Calculations on dissociative electron attachment to gas-phase IrO2Br2 yielding IrO2Br⁻ + Br with CCSD(T)//ωB97X-D3(BJ) (remark: not checked against measurements; some of this molecule's thresholds have a large triples correction) yield a thermochemical threshold energy at 0 K of -1.78 eV.
Calculations on the second transition state in the aqueous cleavage of the Si-N bond of SiH3-NHSiH3 (a cluster model of hydrogen-rich nitride or polysilazane) by OH⁻ (3 further explicit waters, etchant at 1 mol/L, associative path; at this point: Si-N breaks and H transfer) with ωB97M-V/SMD//B3LYP-D4 yield a Si-N Wiberg bond order (bond to the leaving group) of 0.45, an intrinsic atomic orbital charge on the central Si of 0.99 e and an intrinsic atomic orbital charge on the leaving N of -1.07 e.
Calculations on a Ga atom (bonded to 5 O; to 6 O without the defect; 3.40 Å from the defect) at interstitial H (charge +1; as a hydroxyl; nearest metals Zn at 2.2 Å, Zn at 2.4 Å, Zn at 2.7 Å, In at 2.7 Å and In at 2.9 Å) in am-InGaZnO4 with DFT-r2SCAN (remark: not checked against measurements; a learned potential made the glass; without the cell's charged background, about 0.2 eV higher per unit of positive charge; with the core hole its sign may differ) yield an initial-state Ga 1s binding-energy shift (relative to its element's mean in the defect-free film) of 0.45 eV and an initial-state Ga 1s binding-energy shift (relative to the same atom without the defect) of 0.53 eV.
Calculations on a Ga atom (bonded to 4 O at 1.83 to 1.86 Å) in amorphous In-Ga-Zn oxide (In:Ga:Zn = 3:2:1) (defect-free, quenched sample 2) with DFT-r2SCAN (remark: such values missed their lab check; a learned potential made the glass; the sign means little, as η is near 1) yield a quadrupole coupling C_Q of ⁷¹Ga of -10.9 MHz and a field-gradient asymmetry η of 0.98.